{"formula": "Sr2CdReO6", "sg": "Fm-3m", "xc": "DFT-PBEsol", "magnetic moment per atom [μB/atom]": 0.10}
{"formula": "Bi2FeAlO6", "sg": "C2/m", "xc": "SCAN", "remark": "doubtful", "magnetic moment per atom [μB/atom]": 0.25}